hydroxylated monoclinic HfO₂ (1̄11) facet with 2.3 terminal OH and 2.3 μ-OH groups per nm², Sn atom (bonded to 4 N, and to O of the surface) of intact adsorbed Sn(NMe2)4, adsorption density 0.76 nm⁻² by r²SCAN ΔSCF on r²SCAN+rVV10 geometries (remark: not checked against measurements; at best metastable, as a reacted form is lower) -> core-level Sn 3d5/2 binding-energy shift (relative to Sn bonded to 4 N in gaseous Sn(NMe2)4) -0.23 eV, initial-state part of the Sn 3d5/2 shift (relative to Sn bonded to 4 N in gaseous Sn(NMe2)4) 0.79 eV, final-state (screening) part of the Sn 3d5/2 shift (relative to Sn bonded to 4 N in gaseous Sn(NMe2)4) -1.02 eV
gaseous tin tetrachloride (SnCl4), Sn atom (bonded to 4 Cl), single molecule in vacuum by all-electron r²SCAN ΔSCF on r²SCAN+rVV10 geometries -> core-level Sn 3d5/2 binding-energy shift (relative to Sn bonded to 4 C in gaseous SnMe4) 3.70 eV